Compound, System, Method, Remark, Result
reaction Rh(CH2CHCHCH2)(Cp)* → Rh(cyclo[CCHCHCHCH])(CH2CHCHCH2)* + H* on Rh(211) precovered with 1.7 (Cp) per nm², 1.78 nm² of surface per periodic cell, harmonic transition-state theory on RPBE//rev-vdW-DF2, "the layer rearranges into a higher form than its reference, and a lower one may exist; the search may have missed a lower arrangement of the layer; may be too fast, as any rise to the separated fragments isn't counted; the reactant is unbound in this method, so this means little", log10 of the forward rate constant in s⁻¹ (200 °C) 8.2; log10 of the forward rate constant in s⁻¹ (300 °C) 9.1; log10 of the forward rate constant in s⁻¹ (400 °C) 9.7
bond-breaking step Ir(CH₂CHCH₂)₃* → Ir(CH₂CHCH₂)₂(CH₂CHCH)* + hydrogen adatom on iridium (211) with a preadsorbed CH₂CHCH₂ density of 2.2 nm⁻², 1.82 nm² of surface per periodic cell, harmonic transition-state theory on r2SCAN+rVV10//rev-vdW-DF2, "the same calculation in rev-vdW-DF2 missed its lab check on clean surfaces' barriers; may be too fast, as any rise to the separated fragments isn't counted", "log10 of the forward rate constant in s⁻¹ (200 °C) 11.6; log10 of the forward rate constant in s⁻¹ (300 °C) 11.9; log10 of the forward rate constant in s⁻¹ (400 °C) 12.1; log10 of the reaction probability per collision from the gas (300 °C, if the layer doesn't block it) 0.0"